DFT results

B4AsP3 (Cm) / HISS / computed band gap E_g: 2.0 eV
KZn2BO3Cl2 (R32), under biaxial strain of +1.5% in the (0001) plane / PBE0 / computed smallest valence-to-conduction band gap at the same k-point: 6.616 eV / strain energy per atom: 3.211 meV per atom / average in-plane stress (tensile positive): 1.640 GPa